Calculated properties

compound & space group & system & theory & remark & result \\
\hline
monoclinic HfO2 & P21/c & Au migration by the interstitial mechanism, path: the lowest for long-range travel, charge +3 & DFT-r2SCAN & a rival form or path lies close; not checked against measurements & migration volume (positive if pressure raises the barrier) 5.3 Å3; strain derivative of the migration barrier for biaxial strain in the (001) plane (tensile positive) -60 meV/%; slope of the hopping barrier versus tensile strain for uniaxial loading along [100] 97 meV/% \\
Rh (elemental rhodium) & Fm-3m, #225 & diffusion of the W_Rh-Va_Rh complex, path: the lowest for long-range travel & RPBE & a rival form or path lies close; the same calculation in PBEsol missed its lab check & migration volume (positive if pressure raises the barrier) 2.2 Å3; strain derivative of the migration barrier for biaxial strain in the (111) plane (tensile positive), minimum over orientations -60 meV/%; strain derivative of the migration barrier for biaxial strain in the (111) plane (tensile positive), maximum over orientations -35 meV/%; lower limit over orientations of the slope of hopping barrier versus tensile strain, uniaxial loading along [100] -108 meV/%; (∂E_m/∂ε)_max over orientations, uniaxial stress along [100], tension positive 35 meV/% \\